Computed values

Ga2 S2 Te1 in Cc (uniaxial ε_[100] = +3%, ε_⊥ = 0) was studied in DFT-HSE06, where its lowest zone-center optical phonon frequency (negative if imaginary) equals 55.13 1/cm.
Se1 Te5 in P1 was studied in PET-OMAD-S (machine-learned potential), where its polycrystalline shear modulus in the Voigt-Reuss-Hill approximation equals 12.06 GPa, its E_VRH equals 31.47 GPa, its highest zone-center phonon frequency of the computed cell equals 144.1 1/cm, its enthalpy of mixing ΔH_mix with respect to pure P3121 tellurium and P3121 selenium equals -3.900 meV atom⁻¹, its polycrystalline Poisson's ratio ν (Hill average) equals 0.305 and its polycrystalline longitudinal sound velocity equals 2.557 km s⁻¹.
Within evGW@r2SCAN, Au1 Br1 Cs2 I2 Rb2 in Cmmm is found to have a calculated E_g of 6.08 eV.
Within DFT-r2SCAN, Ag1 Au1 In1 Ni1 in I-4m2 is found to have an electronic density of states near the Fermi level (within about 0.2 eV) of 0.459 states/eV per atom and a Fermi velocity averaged over the Fermi surface of 7.135 10⁵ m/s.
S2 Se1 Zn3 in P3m1 (under biaxial strain of -1.5% in the (0001) plane) was studied in DFT-PBEsol, where its cell parameter a equals 3.796 angstrom, its lattice constant c equals 9.544 angstrom, its mass per unit volume equals 4.729 g cm⁻³, its mean nearest-neighbour distance equals 2.327 angstrom, its minimum distance from Se to its nearest neighbors equals 2.387 angstrom and its d_max from Se to its first coordination shell equals 2.434 angstrom.
Al6 As4 In1 Sb3 in C2/m (under 8 GPa) was studied in DFT-HSE06, where its electronic density of states near the Fermi level (within about 0.4 eV) equals 0.263 states/eV per atom.
Within r2SCAN+D3(BJ), Ga1 In1 Se2 in P3m1 (under +3% shear between [11-20] and [0001]) is found to have a strain-induced change in total energy of 0.668 meV atom⁻¹ and a shear component of the stress tensor of 0.257 GPa.
Rh5 Ru1 in P2/m was studied in DFT-PBEsol, where its electronic density of states near the Fermi level (within about 0.4 eV) equals 1.194 states/eV per atom.
Within DD-RSH-CAM, As1 Be2 K2 P1 in P-6m2 is found to have a calculated E_g^dir of 1.952 eV.
As measured, unstrained GaN (zincblende, F-43m) has a hole mobility of 350 cm²/(V s). As measured, unstrained GaN (β, F-43m) has an electron mobility of 760 cm²/(V s) (300 K, Hall mobility, relatively pure samples). zinc blende gallium nitride (under biaxial strain of -3% in the (110) plane) was studied in PBEsol on HSE06 bands with spin–orbit coupling, where its electron mobility averaged over all directions at room temperature equals 1819 cm²/(V s), its mean μ_e in the strained plane at room temperature equals 1679 cm²/(V s), its electron mobility μ_⊥ (perpendicular to the strained plane, T = 300 K) equals 2098 cm²/(V s), its orientation-averaged mobility of holes at room temperature equals 152.0 cm²/(V s), its 300 K average hole mobility in the plane of the applied strain equals 207.5 cm²/(V s) and its hole drift mobility perpendicular to the plane of strain (T = 300 K) equals 41.01 cm²/(V s).
Within DFT (LDA), YAgS2 in P-421m is found to have an enthalpy of formation of -1.47 eV/atom.
Within DFT-r2SCAN, PbSiO4 in C2221 is found to have an enthalpy of formation of -1.82 eV/atom.
Ga2 S3 Te1 Tl2 in P3m1 (under 1 GPa) was studied in MACE-MPA-0+D3(BJ) (machine-learned potential) (remark: without LO-TO splitting), where its highest phonon wavenumber at q = 0 (without LO–TO splitting) equals 278 1/cm.
Within PBEsol+D3(BJ), antifluorite lithium oxide (+3% [001] uniaxial strain) is found to have a strain-induced change in total energy of 4.575 meV atom⁻¹ and a σ (uniaxial, tension positive) of 6.201 GPa.
Within MACE-MPA-0 (machine-learned potential), Bi12SnO20 in I23 (-2.4% uniaxial strain along [111]) is found to have a volume per atom of 16.9 Å3/atom.
Al3 Cu2 Ni1 Y2 Zr1 in Amm2 was studied in SevenNet-l3i5 (machine-learned potential), where its enthalpy of formation equals -0.52 eV/atom.